RuO(cymene) adsorbed on Ru(10-11), cymene: p-cymene
functional: RPBE//rev-vdW-DF2
remark: the same calculation in rev-vdW-DF2 missed its lab check; an adsorbate's ring lies on the surface, and has nearly left its metal
formation energy (against Ru(s), CH4(g), H2O(g) and H2(g)): 10.55 eV